{"compound": "amorphous oxide with a metal composition of In:Ga:Zn = 1:3:2", "system": "O atom (neighbours Ga at 1.93 Å (which has 4 O), Ga at 1.96 Å (4 O), Ga at 1.99 Å (4 O), In at 2.44 Å (4 O); 2.37 Å from the defect) at an O vacancy holding two H (charge 0; as two H on metals; the missing O was bonded to 2 In and 1 Ga; nearest metals In at 1.8 Å, Ga at 1.8 Å, In at 2.3 Å, Ga at 3.1 Å and Ga at 3.2 Å)", "method": "HSE06 on r²SCAN geometries", "remark": "such values missed their lab check; a learned potential made the glass", "C_Q (e²qQ/h) of ¹⁷O [MHz]": 3.84, "η (EFG)": 0.41}